Calculated properties

HfCl4 adsorbate on non-crystalline Ta2O5 with an areal density of 4.7 OH groups per nm², molecularly adsorbed at 0.79 per nm²; r2SCAN+rVV10 (remark: distant slab atoms move, so it may depend on the cell's size; one small patch, and a learned potential made the glass; the surface is metastable, as it has a lower form); length of the shortest adsorbate-to-surface Cl-Ta bond: 2.62 Å; length of the shortest adsorbate-to-surface Hf-O bond: 2.13 Å; d_min(H···Cl) for O-H···Cl hydrogen bonds donated by the surface: 2.25 Å; largest Hf-Cl bond length change upon adsorption: 0.265 Å
Cl adatom on a bare TaC(100) slab, 0.78 adsorbates per nm²; RPBE; length of the shortest adsorbate-to-surface Cl-Ta bond: 2.44 Å